Computed values

extra O atom at an interstitial site near the amorphous Al2O3/amorphous SiO2 interface, located 0.5 Å inside the amorphous Al2O3 layer from interface 2, coordinated by 1 O + 1 Si at charge +1 and by 1 Al + 1 Si at charge -2 by HSE06 (remark: one site in one model; shallow levels aren't counted; the defect moves or rebonds away from this site) => stable charge with the Fermi level at the VBM of amorphous Al2O3 1 e, stable charge with the Fermi level at the CBM of amorphous Al2O3 -2 e